Calculated properties

[PET-MAD-S 1.6+D3(BJ) (machine-learned potential)] Hg2Cd5SeTe6 [Imm2]: energy of formation = -0.5 eV per atom
[PBE+U] Ga8RhGd2 [P4/mmm]: energy of formation = -0.5 eV per atom
[DFT-LDA] ReMoSe4 [P-6m2] (remark: doubtful: it includes the strain energy of another functional's geometry): energy of formation = -0.4 eV per atom
[MACE-MPA-0 (machine-learned potential)] NbTaN [Cm]: energy of formation = -0.9 eV per atom
[GGA-PBEsol] Nb7TiN8 [P2/m]: energy of formation = -1.3 eV per atom
[GGA-PBEsol] AlInCu2Pt2 [P-6m2] (remark: doubtful: it includes the strain energy of another functional's geometry): energy of formation = -0.4 eV per atom
[PBEsol+D3] Mg2GaAl3O8 [Cm] (remark: doubtful: it includes the strain energy of another functional's geometry): energy of formation = -2.8 eV per atom
[r2SCAN+D4+SOC] GaInSSe [P-6m2]: energy of formation = -0.7 eV per atom
[GGA-PBEsol] beta-Bi2O3: energy of formation = -1.2 eV per atom [lab value: Bi2O3 (P21/c): formation enthalpy = -573.9 kJ/mol]
[GGA-PBEsol] Cu2AuI3 [P3m1]: energy of formation = -0.2 eV per atom
[GGA-PBE] cubic TiPbO3, initial space group: Pm-3m: energy of formation = -2.3 eV per atom [lab value: TiPbO3 (tetragonal, P4mm): formation enthalpy = -1145.2 kJ/mol (298 K)]
[GGA-PBE] GeSSe, freestanding sheet: energy of formation = -0.2 eV per atom
[rSCAN] GaAl6PAs6 [Cm] (remark: doubtful: it includes the strain energy of another functional's geometry): energy of formation = -0.6 eV per atom
[BLYP] TaVN2 [Imm2] (remark: doubtful: it includes the strain energy of another functional's geometry): energy of formation = -1.0 eV per atom
[DFT-LDA] MgPbSe2 [P3m1]: energy of formation = -0.7 eV per atom
[PBE+D4] AlAuSSe [R3m] (remark: doubtful: it includes the strain energy of another functional's geometry): energy of formation = -0.4 eV per atom
[GGA-PBE] Ga2SbF [R-3m] (remark: doubtful: it includes the strain energy of another functional's geometry): energy of formation = -0.6 eV per atom
[rev-vdW-DF2] 2H-SiC, wurtzite input cell: energy of formation = -0.3 eV per atom [lab value: SiC (3C, F-43m): formation enthalpy = -62.7 kJ/mol, or -0.325 eV/atom (298 K)]
[PBE+D3(BJ)] GaIn3Se3S [P3m1]: energy of formation = -0.5 eV per atom
[DFT-LDA] ScInN2 [P2/m] (remark: doubtful: it includes the strain energy of another functional's geometry): energy of formation = -1.1 eV per atom
[r²SCAN] Nb5Ta3 [Pmmm]: energy of formation = 0.0 eV per atom
[GGA-PBEsol] SnAg4Se2S2 [P-421m]: energy of formation = 0.0 eV per atom
[GGA-PBEsol] GaInBAs3 [P3m1]: energy of formation = 0.1 eV per atom
[GGA-PBEsol] GeO2 [P6422]: energy of formation = -1.6 eV per atom [lab value: GeO2 (phase not stated): formation enthalpy = -536.8 kJ/mol (298 K)]
[PET-OMAD-S (machine-learned potential)] Al2AsN [F-43m]: energy of formation = -0.5 eV per atom
[GGA-PBE] Zr4Si5P3 [Pm] (remark: doubtful: it includes the strain energy of another functional's geometry): energy of formation = -0.7 eV per atom
[optB86b-vdW] RhSe2 [P-3m1] (remark: doubtful: it includes the strain energy of another functional's geometry): energy of formation = -0.4 eV per atom
[GGA-PBEsol] Ge6O [P-31c]: energy of formation = 0.1 eV per atom
[GGA-PBE] RuNbPb2O6 [P4/mmm]: energy of formation = -1.5 eV per atom
[SevenNet-0 (machine-learned potential)] CdBaF4 [R-3m]: energy of formation = -3.0 eV per atom
[PET-MAD-S 1.6 (machine-learned potential)] Zn2BVAs4 [I-4]: energy of formation = 0.0 eV per atom
[DFT-LDA] Co3FeB2 [Fmm2] (remark: doubtful: it includes the strain energy of another functional's geometry): energy of formation = -0.3 eV per atom